DFT results

LAK on r²SCAN geometries gives an O atom (bonded to 4 In; 2.69 Å from the defect) at interstitial H (charge -1; as H on metal; nearest metals In at 1.8 Å, In at 1.9 Å, In at 3.0 Å, In at 3.5 Å and Zn at 3.6 Å) in amorphous In-Zn oxide (In:Zn = 5:1) (remark: such values missed their lab check; a learned potential made the glass; usually not the lowest form at this charge) a NQCC C_Q for ¹⁷O of -1.79 MHz.

HSE06 (relaxed in HSE06) gives Cl on O's site in amorphous In-Zn oxide (In:Zn = 1:1) (at an O site originally bonded to In at 2.08 Å, In at 2.12 Å, In at 2.15 Å, Fermi level at the conduction band minimum, against ½Cl2 and ½O2) (remark: a learned potential made the glass; not checked against measurements; one site in one model; may include the glass's own relaxation; includes a lasting rearrangement of the glass) a defect formation energy E^f[X^q] for q = +1 of 1.05 eV.

harmonic transition-state theory on r²SCAN+rVV10//rev-vdW-DF2 gives the reaction Ru(dmbd)(CO)3* → Ru(dmbd)(CO)2* + CO* on Ru(10-15) precovered with 5.9 O per nm² (1.69 nm² cell, dmbd: 2,3-dimethylbutadiene) (remark: the same calculation in rev-vdW-DF2 missed its lab check on clean surfaces' barriers; the search may have missed a lower arrangement of the layer; may be too fast, as any rise to the separated fragments isn't counted) a log10(k$_{f}$/s⁻¹) at 200 °C of 12.1, a log10(k$_{f}$/s⁻¹) at 300 °C of 12.3, a log10(k$_{f}$/s⁻¹) at 400 °C of 12.4 and a log10 of the reactive sticking probability at 300 °C, assuming no blocking by the layer of 0.0.

r²SCAN with HSE06 band edges predicts that Pb on Al's site in InAl7N8 (Cm) (an ordered alloy, on the 2a site with 4 N neighbours at a mean 1.91 Å, with the pure elements as reservoirs) (remark: not checked against measurements) has a defect formation energy E^f for a mid-gap Fermi level of 5.74 eV and a preferred defect charge q with the electron chemical potential at mid-gap of 1 e.

r²SCAN-D4//ωB97X-D3(BJ) predicts that the formation of Si(N(CH$_{3}$)$_{2}$)(OCH$_{3}$)$_{3}$ and SiH$_{3}$OCH$_{3}$ from Si(OCH$_{3}$)$_{4}$ and SiH$_{3}$N(CH$_{3}$)$_{2}$ by gas-phase ligand exchange (remark: not checked against measurements) has a molar reaction enthalpy Δ$_{r}$H at T = 298 K of 6.2 kJ/mol.

RPBE//rev-vdW-DF2 predicts that PF3 adsorbed on Si-terminated MnP-type RhSi(011) (axes b < a < c) precovered with 12.6 Si per nm² (1.58 nm² cell) (remark: the same calculation in rev-vdW-DF2 missed its lab check on clean surfaces; the search may have missed a lower arrangement of the layer) has an adsorption energy (negative values indicate binding) of 0.16 eV and a shift in adsorption energy vs. the clean surface (positive if weaker) of 0.75 eV.

HSE06 on r²SCAN geometries gives GaP (F-43m) with Te on 6.25% of the P sites (1.5×10²¹ cm⁻³) (periodic array of neutral dopants, at the undoped r2SCAN lattice, no spin-orbit coupling) (remark: this method missed its lab check; the sampled k-points may miss some valleys) a conductivity effective mass of the undoped host with an equal electron concentration in jellium of 0.405 m₀ and an unscreened plasma energy E$_{p}$ of the undoped host with an equal conduction-electron density on a uniform positive background of 2.29 eV.

ωB97M-V//ωB97X-D3(BJ) gives the gas-phase protolysis Ti(CH3)(NH2)Cl2 + NH3 → Ti(CH3)(NH2)2Cl + HCl (remark: this method missed its lab check on activation energies; the saddle lies below the separated products) an enthalpic barrier at 298 K from infinitely separated reactants along the singlet reaction path of 61.3 kJ/mol.